First-principles data

crystal & symmetry & case & functional & wavenumber of the lowest-lying optical phonon at the Brillouin zone centre (negative if imaginary) [cm^-1] \\
\hline
Al2AsN & P4/mmm & -1.5% uniaxial strain along [100] & PET-MAD-S 1.6 (machine-learned potential) & -349.6 \\